First-principles data

1. an N vacancy near the interface of Si3N4 on the polar faces of Al0.25Ga0.75N, 3.9 Å into the Al0.25Ga0.75N from interface 1, the metal face, (0001), of Al0.25Ga0.75N against Si3N4: hybrid DFT (HSE06) (remark: one site in one model; a metastable level; this method missed its lab check) transition level above valence band of Al0.25Ga0.75N (+3/+2) 0.69 eV, transition level above valence band of Al0.25Ga0.75N (+2/+1) 0.59 eV